{"compound": "Rh3Zn2Al", "space_group": "Cmmm", "method": "r²SCAN", "closest Rh–Al contact distance [angstrom]": 2.56, "closest Rh–Zn contact distance [angstrom]": 2.57}
{"compound": "CuUCl5", "space_group": "C2/c", "method": "r2SCAN+U", "closest Cu–Cl contact distance [angstrom]": 2.28, "closest U–Cl contact distance [angstrom]": 2.61}
{"compound": "Sr2Pd5P2", "space_group": "P4/mmm", "method": "r²SCAN", "NN P–P separation [angstrom]": 2.28, "closest Pd–P contact distance [angstrom]": 2.43, "closest Sr–Pd contact distance [angstrom]": 3.02}
{"compound": "SrCu6Sb4", "space_group": "P-6", "method": "r²SCAN", "NN Cu–Cu separation [angstrom]": 2.61, "closest Cu–Sb contact distance [angstrom]": 2.67, "closest Sr–Sb contact distance [angstrom]": 3.30}
{"compound": "Rh2Pt9Ag", "space_group": "P4/mmm", "method": "r²SCAN", "NN Pt–Pt separation [angstrom]": 2.75, "closest Rh–Pt contact distance [angstrom]": 2.75, "closest Pt–Ag contact distance [angstrom]": 2.78}
{"compound": "Sc2RhGe2", "space_group": "C2/m", "method": "r²SCAN", "closest Rh–Ge contact distance [angstrom]": 2.42, "closest Sc–Ge contact distance [angstrom]": 2.76}
{"compound": "Sc2RhPtGa4", "space_group": "Amm2", "method": "r²SCAN", "closest Rh–Ga contact distance [angstrom]": 2.52, "closest Pt–Ga contact distance [angstrom]": 2.56, "closest Sc–Rh contact distance [angstrom]": 2.76, "closest Sc–Pt contact distance [angstrom]": 2.80}
{"compound": "YV2Co2", "space_group": "I4/mmm", "method": "r²SCAN", "closest V–Co contact distance [angstrom]": 2.32, "closest Y–Co contact distance [angstrom]": 3.09}